r2SCAN gives Zr2Mo3Cr in R-3m a mean Bader basin volume (Zr) of 15.1 Å³, a mean Bader basin volume (Mo) of 20.4 Å³ and a mean Bader basin volume (Cr) of 15.0 Å³.